MgZn3SSe3 (space group Pm), -2% biaxial strain in the (001) plane | PBE0@PBE | calculated band gap: 3.37 eV
CdZnO2 (cadmium zinc oxide) (space group No. 156), ε_biax = +2% in the (0001) plane | HSE03 | calculated band gap: 1.25 eV
InB2AlN4 (space group No. 115) | PBEsol | calculated band gap: 1.80 eV
intermetallic FeSn2 (space group No. 69), under uniaxial strain of +1% in the [001] direction | PBE | calculated band gap: 0.00 eV
WCsN2F (space group No. 123) | r2SCAN | calculated band gap: 0.00 eV
Bi2O2Te (space group No. 160) | LDA (VWN) | calculated band gap: 0.15 eV
Mo4SSe7 (space group Cm), +0.8% biaxial strain in the (100) plane | PBE+D3(BJ) | calculated band gap: 0.69 eV
Bi2TiInO6 (bismuth titanium indium oxide) (space group No. 38) | PBE | calculated band gap: 0.00 eV
Cd4HfSnO8 (cadmium hafnium tin oxide) (space group No. 10), at 7.5 GPa | HSE06@PBE | calculated band gap: 2.57 eV
Mg2ZnO3 (magnesium zinc oxide) (space group No. 187), +1% biaxial strain parallel to (0001), zero out-of-plane strain | HSE06@PBE | calculated band gap: 3.60 eV
MnCoB2 (manganese cobalt boride) (space group No. 31), under uniaxial strain of +1% in the [100] direction | LDA | calculated band gap: 0.00 eV
intermetallic Co2Ni3Cu2 (space group No. 8), under uniaxial strain of -0.8% in the [001] direction | PBEsol | calculated band gap: 0.00 eV
ZnMn2Se4 (zinc manganese selenide) (space group No. 227), +2.4% biaxial strain parallel to (001), zero out-of-plane strain | PBE | calculated band gap: 0.00 eV
Ag2Hg (space group P-6m2) | LDA | calculated band gap: 0.00 eV
K2WBr3I3 (space group R3m) | rSCAN | calculated band gap: 0.00 eV
CdS (cadmium sulfide) (space group No. 216), lattice parameters set to CdSe values | PBE+D3(BJ) | calculated band gap: 0.82 eV [experimental value: unstrained CdS (P63mc): band gap = 2.4 eV (295 K)]